The reaction CoCp2 → C10H9Co* + H* (by C-H scission; CoCp2 = bis(cyclopentadienyl)cobalt) at a full inhibitor layer of (dimethylamino)trimethylsilane (bound by SiMe3(NMe2) → SiC5H14N* + ½ H2; 1.9 per nm²), less one molecule per cell, on pristine Ru(0001) (surface cell area 1.57 nm², p = 10 Pa) was studied in transition-state theory on r²SCAN+rVV10 (remark: not checked against measurements; an unconfirmed saddle; with estimated vibrations), where its kB T² d ln k/dT for the reaction from the adsorbed state at 250 °C equals 0.37 eV, its log10 of the pre-exponential factor for the reaction from the adsorbed state in s⁻¹ at 250 °C equals 13.1, its log10 of the surface reaction rate constant relative to the adsorbed state, k in s⁻¹, T = 250 °C equals 9.5, its lg(k_rev/s⁻¹), T = 250 °C equals 6.3 and its log10 of the reactive uptake coefficient at 250 °C equals 0.0.
Within transition-state theory on optB88-vdW//r²SCAN+rVV10, the reaction O-H* + Cu(dmap)2 → O-Cu(dmap)* + Hdmap (Cu(dmap)2 = bis(1-dimethylamino-2-propoxo)copper) on methyl-functionalized amorphous SiO2 (model of SiOCH) with 2.8 Si-CH3/nm² and 1.4 OH/nm² (surface cell area 1.45 nm², p = 10 Pa) (remark: r2SCAN+rVV10 missed its lab check on sticking probabilities; one patch of a glass that a learned potential made; the slab may have a lower form) is found to have a kB T² d ln k/dT for the reaction from the adsorbed state at 250 °C of 0.49 eV, a log10 of the surface reaction rate constant relative to the adsorbed state, k in s⁻¹, T = 250 °C of 8.0, a lg(k_rev/s⁻¹), T = 250 °C of 11.5 and a log10 of the reactive uptake coefficient at 250 °C of 0.0.
Within transition-state theory on rev-vdW-DF2//r²SCAN+rVV10, the reaction [C4H9S]* + Ru(cymene)(chd) → [C4H9S]Ru(cymene)* + chd (Ru(cymene)(chd) = (1,3-cyclohexadiene)(p-cymene)ruthenium) at a full inhibitor layer of butanethiol (bound by BuSH → C4H9S* + ½ H2; 5.6 per nm²), less one molecule per cell, on bare TiN(100) (1.78 nm² cell, gas at 10 Pa) (remark: not checked against measurements; from a constrained structure, not a true saddle; its electronic state is in doubt; the reference layer relaxed to a lower form; with estimated vibrations) is found to have a kB T² d ln k/dT for the reaction from the adsorbed state at 250 °C of 4.51 eV, a log10 of the surface reaction rate constant relative to the adsorbed state, k in s⁻¹, T = 250 °C of -30.9 and a log10 of the reactive uptake coefficient at 250 °C of -45.0.
Within transition-state theory on optB88-vdW//r²SCAN+rVV10, the reaction [C5H7O2]* + Mo(C6H6)2 → [C5H7O2]Mo(C6H6)* + C6H6 at a full inhibitor layer of acetylacetone (enol) (bound by Hacac + NH2* → C5H7O2* + NH3; 3.4 per nm²), less one molecule per cell, on amorphous Si3N4 film surface with NH2 and NH site densities of 4.3 and 4.3 nm⁻², respectively (surface cell area 1.16 nm², p = 10 Pa) (remark: not checked against measurements; from a constrained structure, not a true saddle; its edge-sharing tetrahedra may be unusually reactive; one patch of a glass that a learned potential made; the slab has a lower form; with estimated vibrations) is found to have a kB T² d ln k/dT for the reaction from the adsorbed state at 250 °C of 1.19 eV and a log10 of the surface reaction rate constant relative to the adsorbed state, k in s⁻¹, T = 250 °C of 0.7.
The reaction [C6H6N]H* + Hf(NMe2)4 → [C6H6N]Hf(NMe2)3* + HNMe2 (Hf(NMe2)4 = tetrakis(dimethylamido)hafnium) at a full inhibitor layer of aniline (bound by aniline → aniline*; 0.9 per nm²) on amorphous Al2O3 bearing 7.2 fluorine atoms per square nanometer (surface cell area 1.11 nm², p = 10 Pa) was studied in transition-state theory on ωB97M-V//r²SCAN+rVV10 (remark: not checked against measurements; an unconfirmed saddle; one patch of a glass that a learned potential made; the slab has a lower form; with estimated vibrations), where its kB T² d ln k/dT for the reaction from the adsorbed state at 250 °C equals 0.84 eV, its log10 of the surface reaction rate constant relative to the adsorbed state, k in s⁻¹, T = 250 °C equals 5.0, its lg(k_rev/s⁻¹), T = 250 °C equals 5.3 and its log10 of the reactive uptake coefficient at 250 °C equals -0.2.
Within transition-state theory on ωB97M-V//r²SCAN+rVV10, the reaction [C5H7O2]* + HfCpCl3 → Cl* + [C5H7O2]Hf(C5H5)Cl2* (HfCpCl3 = trichloro(cyclopentadienyl)hafnium) at a full inhibitor layer of acetylacetone (enol) (bound by Hacac + OH* → C5H7O2* + H2O; 3.3 per nm²) on amorphous HfO2 surface with an OH density of 6.7 nm⁻² (surface cell area 1.19 nm², p = 10 Pa) (remark: not checked against measurements; from a constrained structure, not a true saddle; one patch of a glass that a learned potential made; the true top may be higher; with estimated vibrations) is found to have a kB T² d ln k/dT for the reaction from the adsorbed state at 250 °C of 1.21 eV, a log10 of the surface reaction rate constant relative to the adsorbed state, k in s⁻¹, T = 250 °C of 0.3 and a log10 of the forward turnover frequency in s⁻¹ at 250 °C, neglecting the reverse reaction of -7.9.
The reaction HfCp(NMe2)3 → C11H22HfN3* + H* (by C-H scission; HfCp(NMe2)3 = (cyclopentadienyl)tris(dimethylamido)hafnium) at a full inhibitor layer of thiophene (bound by thiophene → C4H3S* + ½ H2; 4.7 per nm²), less one molecule per cell, on pristine Cu(111) (surface cell area 1.48 nm², p = 10 Pa) was studied in transition-state theory on r²SCAN+rVV10 (remark: not checked against measurements; with estimated vibrations), where its kB T² d ln k/dT for the reaction from the adsorbed state at 250 °C equals 0.87 eV, its log10 of the pre-exponential factor for the reaction from the adsorbed state in s⁻¹ at 250 °C equals 12.7, its log10 of the surface reaction rate constant relative to the adsorbed state, k in s⁻¹, T = 250 °C equals 4.3 and its log10 of the reactive uptake coefficient at 250 °C equals -7.7.
The reaction AlEt3 → C6H14Al* + H* (by C-H scission; AlEt3 = triethylaluminium) at a full inhibitor layer of butanethiol (bound by BuSH → C4H9S* + ½ H2; 6.1 per nm²), less one molecule per cell, on pristine W(110) (surface cell area 1.48 nm², p = 10 Pa) was studied in transition-state theory on r²SCAN+rVV10 (remark: not checked against measurements; from a constrained structure, not a true saddle; the inhibitors move aside, over an unknown barrier; the reference layer relaxed to a lower form; the top may be a constrained point on the way into the layer; with estimated vibrations), where its kB T² d ln k/dT for the reaction from the adsorbed state at 250 °C equals 0.96 eV, its log10 of the pre-exponential factor for the reaction from the adsorbed state in s⁻¹ at 250 °C equals 10.1, its log10 of the surface reaction rate constant relative to the adsorbed state, k in s⁻¹, T = 250 °C equals 0.9, its lg(k_rev/s⁻¹), T = 250 °C equals 0.3 and its log10 of the reactive uptake coefficient at 250 °C equals -11.9.
The reaction Si-H* + Ru(tmm)(CO)3 → Si-Ru(CO)3(tmm·H)* (Ru(tmm)(CO)3 = tricarbonyl(trimethylenemethane)ruthenium) on Si(110), with one H on each top Si atom (1.25 nm² cell, gas at 10 Pa) was studied in transition-state theory on HSE06-D3(BJ)//r²SCAN+rVV10 (remark: r2SCAN+rVV10 missed its lab check on sticking probabilities; from a constrained structure, not a true saddle; with estimated vibrations), where its kB T² d ln k/dT for the reaction from the adsorbed state at 250 °C equals 1.58 eV, its log10 of the surface reaction rate constant relative to the adsorbed state, k in s⁻¹, T = 250 °C equals -2.1, its lg(k_rev/s⁻¹), T = 250 °C equals 2.2 and its log10 of the forward turnover frequency in s⁻¹ at 250 °C, neglecting the reverse reaction equals -11.4.
The reaction [C4H9S]* + MoO2Cl2 → Cl* + [C4H9S]MoO2Cl at a full inhibitor layer of butanethiol (bound by BuSH → C4H9S* + ½ H2; 5.0 per nm²) on Mo(110), with half a layer of O in threefold hollows (2×1) (1.82 nm² cell, gas at 10 Pa) was studied in transition-state theory on rev-vdW-DF2//r²SCAN+rVV10 (remark: not checked against measurements; from a constrained structure, not a true saddle; the top may be a constrained point on the way into the layer; with estimated vibrations), where its kB T² d ln k/dT for the reaction from the adsorbed state at 400 °C equals 1.58 eV, its log10 of the surface reaction rate constant relative to the adsorbed state, k in s⁻¹, T = 400 °C equals 0.3, its lg(k_rev/s⁻¹), T = 400 °C equals 12.0 and its log10 of the reactive uptake coefficient at 400 °C equals -12.8.
The reaction O-H* + Ru(tmm)(CO)3 → O-Ru(CO)3(tmm·H)* (Ru(tmm)(CO)3 = tricarbonyl(trimethylenemethane)ruthenium) at a full inhibitor layer of bis(dimethylamino)dimethylsilane (bound by SiMe2(NMe2)2 + H* → SiC4H12N* + C2H7N; 2.0 per nm²), less one molecule per cell, on amorphous MoO3 with 4.1 OH per nm² (a model of molybdenum's native oxide) (1.46 nm² cell, gas at 10 Pa) was studied in transition-state theory on HSE06-D3(BJ)//r²SCAN+rVV10 (remark: not checked against measurements; an unconfirmed saddle; one patch of a glass that a learned potential made; with estimated vibrations), where its kB T² d ln k/dT for the reaction from the adsorbed state at 250 °C equals 1.31 eV, its log10 of the surface reaction rate constant relative to the adsorbed state, k in s⁻¹, T = 250 °C equals -0.4, its lg(k_rev/s⁻¹), T = 250 °C equals -2.7 and its log10 of the reactive uptake coefficient at 250 °C equals -9.6.